With HSE03+SOC, we obtain for AlPt6Mg [P4/mmm, No. 123] a volume of 15 Å3/atom.

With SevenNet-l3i5 (machine-learned potential), we obtain for Cu3PSe4 [P-43m, No. 215] a softest optical mode frequency at q = 0 (negative if unstable) of 38.41 cm^-1.